DFT results

With r²SCAN+rVV10, we obtain for the band of the Hf-O stretch of OH bonded to Hf (the lower in wavenumber of 2 such; one mode per cell) at the reacting site before the step O-H* + O-Hf(OH)3* → (O)2Hf(OH)2* + H2O (earlier: HfCl4 binds at O-H and loses Cl as HCl, then H2O replaces the grafted group's Cl with OH, releasing HCl (three times)) on amorphous SiO2 with a surface OH density of 4.1 nm⁻² (computational cell 1.5 nm² in area) (remark: not checked against measurements; one small patch, and a learned potential made the glass) a per-cell infrared absorption intensity for light polarized normal to the surface of 10 km/mol.